Task: estimate the DFT-r2SCAN result for In4Os3TcO14 (R-3m).
Answer: shear modulus G 92 GPa and E 239 GPa